r²SCAN run on CuAuBi2Te6 (Cm, no. 8) finished: atomic volume = 33.5 A^3/atom